{"formula": "Pt4S3Se5", "sg": "P3m1", "case": "+3% biaxial strain in the (0001) plane", "xc": "r2SCAN+D3(BJ)", "ε_⊥ (normal to the (0001) plane) [%]": -6.292}
{"formula": "Al₃Ir₂La", "sg": "No. 191", "xc": "LAK", "cell volume per atom [Å^3/atom]": 18.4}
{"formula": "Cd4Zn3Te7", "sg": "R3m", "xc": "PET-OMat-S (machine-learned potential)", "bulk modulus [GPa]": 37}
{"formula": "Nb₂ScSi", "sg": "No. 123", "xc": "BEEF-vdW", "lowest optical phonon frequency at Γ (imaginary shown as negative) [cm⁻¹]": 131.3}